A (111) film of Cu (about 10 Å thick, with Sb for the outermost Cu) was studied in GGA-PBEsol, where its E_vac − EF equals 3.59 eV. Within GGA-PBE, a (11-20)-oriented surface of Co-Pd compound CoPd (space group R-3m, #166) (slab thickness = 9.2 Å) is found to have an E_vac − EF of 4.16 eV. Within GGA-PBE, a (1 0 0)-oriented surface of In-Bi compound InBi (space group P4/nmm, #129) (slab thickness = 19.9 Å) is found to have an E_vac − EF of 4.06 eV. A two-dimensional (2D) nanosheet of NbSTe (space group R3m, #160) (thickness of 2 layers) was studied in PBE+D3(BJ) (remark: doubtful), where its E_vac − EF equals 4.93 eV. Within r2SCAN meta-GGA, the (11-20) surface of MoSi3C4 (space group P3m1) (7.7 Å film) is found to have an E_vac − EF of 4.72 eV. The (110) surface of rock-salt LuS (space group Fm-3m) (9.4 Å film) was studied in GGA-PBEsol, where its E_vac − EF equals 3.24 eV. A (0 0 1)-oriented surface of Pt-Pd-Zn compound PtPdZn2 (space group Cmcm, #63) (slab thickness = 4.0 Å) was studied in GGA-PBEsol, where its E_vac − EF equals 4.72 eV. A two-dimensional (2D) nanosheet of CoC2N2S2 (space group C2/m, #12) (thickness of 2 layers) was studied in rev-vdW-DF2, where its E_vac − EF equals 4.82 eV. The (100) surface of NbP2 (space group C2/m) (15.4 Å film) was studied in GGA-PBEsol, where its E_vac − EF equals 3.71 eV. The (100) surface of IrO2 (space group P42/mnm) (11.2 Å film) was studied in vdW-DF-cx, where its E_vac − EF equals 6.17 eV. A (1 0 0)-oriented surface of ruthenium nickel silicide RuNiSi2 (space group P2_1, #4) (slab thickness = 4.6 Å) was studied in optB88-vdW, where its E_vac − EF equals 4.50 eV. Within DFT-LDA, a (1 0 0)-oriented surface of zirconium nickel silicide ZrNiSi2 (space group Pmn2_1, #31) (slab thickness = 5.8 Å) is found to have an E_vac − EF of 4.40 eV. Within GGA-PBEsol, the (111) surface of Ta (space group Im-3m) (6.6 Å film) is found to have an E_vac − EF of 3.86 eV. As measured, the (111) surface of Ta (Im-3m) has a work function of 4 eV (bcc, single crystal, (111) face, thermionic emission). Within GGA-PBEsol, a Cl_{Se} center in a sheet of WMoS2Se2 (doped with 8.33% chlorine, biaxially strained in-plane by +2.25%) (remark: doubtful) is found to have an E_vac − EF of 4.16 eV. Within GGA-PBE, the (110) surface of NiIn4 (space group Ccce) (10.9 Å film) is found to have an E_vac − EF of 3.74 eV. Within DFT-LDA, a (0 0 1)-oriented surface of barium tin germanide BaSnGe2 (space group Cmcm, #63) (slab thickness = 10.4 Å) is found to have an E_vac − EF of 3.82 eV.